DFT results

Formula & Space group & Case & Functional & Remark & Result \\
\hline
the reaction SiFCH3* → CH3* + SiF* on PtSi(011) & - & - & non-spin-polarized r²SCAN+rVV10//rev-vdW-DF2 & the same calculation in rev-vdW-DF2 missed its lab check; these minima needn't be the lowest & forward activation energy from the local minimum immediately preceding the transition state 1.111 eV; reverse barrier height measured from the first local minimum past the saddle point 1.653 eV \\
aqueous [Al(C4H3O6)(H2O)3] & - & octahedral, singlet, ligand bound by 1 alcohol O and 2 carboxyl O, protonated at alcohol O; ligand, in any protonation state: L-tartrate & ωB97M-V/SMD//B3LYP-D4 with no outer waters & - & net atomic charge of aluminum from intrinsic atomic orbitals 1.46 e; intrinsic atomic orbital charge on the L-tartrate ligand -2.09 e; IAO group charge averaged over the water ligands 0.21 e; IAO partial charge of the most positively charged hydrogen atom 0.452 e \\
electron-attachment-induced fragmentation of vapor-phase WSF2 into WSF⁻ and neutral F & - & - & CCSD(T)//ωB97X-D3(BJ) & not checked against measurements; a ground state's spin is unsure & thermodynamic energy threshold E_thr at 0 K 4.03 eV \\
the gas-phase dissociative ionization e⁻ + SiCp → Si + Cp⁺ + 2 e⁻ & - & - & PBE0-D3(BJ)//ωB97X-D3(BJ) & not checked against measurements & thermodynamic energy threshold E_thr at 0 K 11.40 eV \\
HfZrO4 & Cmmm & Ta on Hf's site & r²SCAN with HSE06 band edges & spin-orbit coupling matters here, and is left out; less sure for a partly filled d or f shell; the carriers may be the host's own; a charge may not be stable; the host's gap may be too narrow; this method missed its lab check & (2-/0) charge transition level above the VBM 4.91 eV; (2-/0) charge transition level below the CBM 0.38 eV; (3-/2-) charge transition level above the VBM 4.99 eV; (3-/2-) charge transition level below the CBM 0.31 eV \\
perovskite CaTiO3 with 5 Ti replaced by Hf in a supercell of 8 formula units & - & single stress-free SQS cell, P1, axes apc ≤ bpc ≤ cpc & LDA & the same calculation in PBEsol on the r2SCAN+rVV10 structure missed its lab check & high-frequency dielectric constant along a 4.92; high-frequency dielectric constant along b 5.04; electronic (ion-clamped) permittivity along c 4.96 \\
TaHF2 + H⁻ channel of DEA to gaseous TaH2F2 & - & - & PBE0-D3(BJ)//ωB97X-D3(BJ) & not checked against measurements; a ground state's spin is unsure & thermodynamic energy threshold E_thr at 0 K 2.34 eV \\
intermediate in the gas-phase ligand-exchange reaction MoO2Cl2 + BH3 → MoH(O)2Cl + BH2Cl & - & singlet, whose only reacting bonds are the old Mo-Cl and the new Mo-H, off the path & ωB97X-D3(BJ) & - & Mo–Cl distance (bond broken in the reaction) 2.28 Å; MBO of the Mo–Cl bond that breaks in the reaction 1.02; B–H distance (bond broken in the reaction) 2.81 Å; MBO of the B–H bond that breaks in the reaction 0.00; Mo–H distance (bond formed in the reaction) 1.66 Å; molybdenum-hydrogen bond order from Mayer analysis for the bond that the reaction forms 0.92 \\